Calculated properties

We ran RPBE on the (10-11) indium triphosphide surface (space group R-3m, rhombohedral) and found that its work function Φ is 4.4 eV.